Task: estimate the r2SCAN meta-GGA result for Zr2IrGa2 (space group P4/mbm).
Answer: size of the Ir NMR quadrupolar coupling C$_{Q}$ 295 MHz and highest nuclear quadrupole resonance frequency of iridium 147 MHz

Task: estimate the r2SCAN meta-GGA result for Ta$_{2}$IrPd$_{6}$ (space group C2/m).
Answer: size of the Ir NMR quadrupolar coupling C$_{Q}$ 335 MHz and highest nuclear quadrupole resonance frequency of iridium 171 MHz

Task: estimate the r2SCAN meta-GGA result for SrMg$_{3}$Ir (space group P4/nmm).
Answer: size of the Ir NMR quadrupolar coupling C$_{Q}$ 16.3 MHz and highest nuclear quadrupole resonance frequency of iridium 8.13 MHz

Q: What does r2SCAN meta-GGA give for YScPdAu (space group Amm2)?
A: The size of the Au NMR quadrupolar coupling C$_{Q}$ is 275 MHz and the highest nuclear quadrupole resonance frequency of gold is 143 MHz.